Simulation summary

Compound	Space group	Theory	Remark	Heat of formation [eV per atom]
tetragonal francium rubidium niobium telluride Fr2RbNbTe4	I-42m, No. 121	vdW-DF-cx	doubtful: it includes the strain energy of another functional's geometry	-0.7
Hf2AlSi2	Immm	LDA	doubtful: it includes the strain energy of another functional's geometry	-0.7
orthorhombic hafnium cobalt germanide HfCoGe	Pnma, No. 62	SevenNet-0 (machine-learned potential)	-	-0.7
tetragonal hafnium tantalum niobium nitride Hf4Ta3NbN4	I4mm, No. 107	r²SCAN	-	-1.2
monoclinic palladium silver oxide Pd4AgO8	C2/m, No. 12	HSE	doubtful: it includes the strain energy of another functional's geometry	-0.2
triclinic Ba2Ga2Al2Se5S3	P1, No. 1	GGA-PBEsol	-	-1.2
orthorhombic hafnium gallium oxide Hf3GaO	Cmcm, No. 63	GGA-PBEsol	-	-1.3
cubic Mo-Cr compound MoCr	Pm-3m, No. 221	HSE	doubtful: it includes the strain energy of another functional's geometry	0.5